| Formula | Symmetry | Theory | Result |
|---|---|---|---|
| Pd$_{3}$Pt$_{2}$In$_{4}$ | No. 12 | r2SCAN meta-GGA | free-carrier plasma energy without interband screening 6.41 eV; lowest principal unscreened plasma frequency 5.48 eV; position of the lowest plasmon resonance 11.94 eV; plasmonic quality factor −ε$_{1}$/ε$_{2}$ at 633 nm 0.57; solar absorptance α$_{s}$ (opaque) 35 %; daylight transmittance of a 10 nm film 40 % |
| ScTa$_{6}$Sn$_{6}$ | No. 191 | r2SCAN meta-GGA | free-carrier plasma energy without interband screening 2.42 eV; position of the lowest plasmon resonance 17.36 eV; solar absorptance α$_{s}$ (opaque) 45 %; daylight transmittance of a 10 nm film 25 %; width of the photon-energy range with hyperbolic dispersion 0.00 eV; mean imaginary dielectric constant ε₂ due to interband transitions at wavelengths of 800 to 2500 nm 42 |
| Ti$_{2}$Ta$_{3}$B$_{6}$ | No. 65 | r2SCAN meta-GGA | free-carrier plasma energy without interband screening 3.65 eV; lowest principal unscreened plasma frequency 2.95 eV; position of the lowest plasmon resonance 22.85 eV; solar absorptance α$_{s}$ (opaque) 44 %; daylight transmittance of a 10 nm film 22 %; width of the photon-energy range with hyperbolic dispersion 0.00 eV |
| Sn2Bi | Fmmm | r²SCAN+rVV10 | free-carrier plasma energy without interband screening 7.73 eV; lowest principal unscreened plasma frequency 6.90 eV; position of the lowest plasmon resonance 4.95 eV; energy width of the transparent range above the plasmon 0.00 eV; plasmonic quality factor −ε$_{1}$/ε$_{2}$ at 633 nm 1.9; solar absorptance α$_{s}$ (opaque) 13 % |
| AgGa2Al2 | R-3m | r2SCAN meta-GGA | free-carrier plasma energy without interband screening 9.32 eV; lowest principal unscreened plasma frequency 8.89 eV; position of the lowest plasmon resonance 13.24 eV; plasmonic quality factor −ε$_{1}$/ε$_{2}$ at 633 nm 2.3; solar absorptance α$_{s}$ (opaque) 10 %; daylight transmittance of a 10 nm film 9 % |
| Sc$_{6}$AlTe$_{2}$ | No. 189 | r2SCAN meta-GGA | free-carrier plasma energy without interband screening 1.87 eV; lowest principal unscreened plasma frequency 1.37 eV; position of the lowest plasmon resonance 15.22 eV; plasmonic quality factor −ε$_{1}$/ε$_{2}$ at 633 nm 0.09; solar absorptance α$_{s}$ (opaque) 51 %; daylight transmittance of a 10 nm film 35 % |
| Ti$_{2}$WPd | No. 123 | r2SCAN meta-GGA | free-carrier plasma energy without interband screening 4.96 eV; lowest principal unscreened plasma frequency 4.29 eV; position of the lowest plasmon resonance 13.84 eV; plasmonic quality factor −ε$_{1}$/ε$_{2}$ at 633 nm 0.07; solar absorptance α$_{s}$ (opaque) 36 %; daylight transmittance of a 10 nm film 12 % |
| HfRhPdAu | Pmmm | r2SCAN meta-GGA | free-carrier plasma energy without interband screening 2.52 eV; position of the lowest plasmon resonance 12.66 eV; solar absorptance α$_{s}$ (opaque) 44 %; daylight transmittance of a 10 nm film 9 %; width of the photon-energy range with hyperbolic dispersion 0.00 eV; mean imaginary dielectric constant ε₂ due to interband transitions at wavelengths of 800 to 2500 nm 9.9 |
| orthorhombic Zr$_{7}$Ni$_{10}$ | No. 64 | r2SCAN meta-GGA | free-carrier plasma energy without interband screening 1.88 eV; position of the lowest plasmon resonance 15.55 eV; plasmonic quality factor −ε$_{1}$/ε$_{2}$ at 633 nm 0.05; solar absorptance α$_{s}$ (opaque) 40 %; daylight transmittance of a 10 nm film 23 %; width of the photon-energy range with hyperbolic dispersion 0.00 eV |
| Pd$_{4}$AgAl | No. 123 | r2SCAN meta-GGA | free-carrier plasma energy without interband screening 6.39 eV; lowest principal unscreened plasma frequency 6.08 eV; plasmonic quality factor −ε$_{1}$/ε$_{2}$ at 633 nm 0.38; solar absorptance α$_{s}$ (opaque) 34 %; daylight transmittance of a 10 nm film 31 %; width of the photon-energy range with hyperbolic dispersion 0.00 eV |
| orthorhombic CeIn2Pd3 | #62 | r2SCAN meta-GGA | free-carrier plasma energy without interband screening 2.89 eV; lowest principal unscreened plasma frequency 2.04 eV; position of the lowest plasmon resonance 11.38 eV; plasmonic quality factor −ε$_{1}$/ε$_{2}$ at 633 nm 0.06; solar absorptance α$_{s}$ (opaque) 42 %; daylight transmittance of a 10 nm film 30 % |
| NiAs-type CoS | P63/mmc | r2SCAN meta-GGA | free-carrier plasma energy without interband screening 2.68 eV; position of the lowest plasmon resonance 22.75 eV; solar absorptance α$_{s}$ (opaque) 47 %; daylight transmittance of a 10 nm film 29 %; mean imaginary dielectric constant ε₂ due to interband transitions at wavelengths of 800 to 2500 nm 35 |
| BaRh4P2 | P42/mnm | r2SCAN meta-GGA | free-carrier plasma energy without interband screening 3.93 eV; lowest principal unscreened plasma frequency 2.76 eV; position of the lowest plasmon resonance 22.45 eV; plasmonic quality factor −ε$_{1}$/ε$_{2}$ at 633 nm 0.26; solar absorptance α$_{s}$ (opaque) 39 %; daylight transmittance of a 10 nm film 21 % |
| LaMgCu$_{2}$Zn | No. 119 | r2SCAN meta-GGA | free-carrier plasma energy without interband screening 5.51 eV; lowest principal unscreened plasma frequency 5.40 eV; position of the lowest plasmon resonance 11.61 eV; plasmonic quality factor −ε$_{1}$/ε$_{2}$ at 633 nm 0.53; solar absorptance α$_{s}$ (opaque) 30 %; daylight transmittance of a 10 nm film 32 % |
| Ca2Ag4Zn3In | P-4m2 | r2SCAN meta-GGA | free-carrier plasma energy without interband screening 5.58 eV; lowest principal unscreened plasma frequency 3.65 eV; position of the lowest plasmon resonance 9.99 eV; plasmonic quality factor −ε$_{1}$/ε$_{2}$ at 633 nm 2.3; solar absorptance α$_{s}$ (opaque) 18 %; daylight transmittance of a 10 nm film 40 % |
| BaAu2ZnAl | I-4m2 | r2SCAN meta-GGA | free-carrier plasma energy without interband screening 4.96 eV; lowest principal unscreened plasma frequency 3.38 eV; position of the lowest plasmon resonance 8.51 eV; plasmonic quality factor −ε$_{1}$/ε$_{2}$ at 633 nm 0.56; solar absorptance α$_{s}$ (opaque) 34 %; daylight transmittance of a 10 nm film 25 % |